DFT results

We ran rSCAN on HfGe (P6_3/mmc) and found that its formation energy is -0.7 eV/atom.

When Ag4SiGeSe2S4 (Cm) is calculated with SCAN (remark: doubtful: it includes the strain energy of another functional's geometry), the formation energy is -0.3 eV/atom.

We ran r2SCAN+D3(BJ) on YHBr2 (P6_3/mmc) and found that its formation energy is -1.9 eV/atom.

We ran rev-vdW-DF2 on VSeTe (C2/m) (remark: doubtful: it includes the strain energy of another functional's geometry) and found that its formation energy is -0.5 eV/atom.

When Mo2RuNi (P4/mmm) is calculated with OFR2, the formation energy is 0.0 eV/atom.

When TiCo3Ga4 (P4/mmm) is calculated with LDA (remark: doubtful: it includes the strain energy of another functional's geometry), the formation energy is -0.4 eV/atom.

When BaCa2Pb3S6 (C2/m) is calculated with WC, the formation energy is -1.5 eV/atom.

When InZn3GaSe6 (R3m) is calculated with LDA (remark: doubtful: it includes the strain energy of another functional's geometry), the formation energy is -0.5 eV/atom.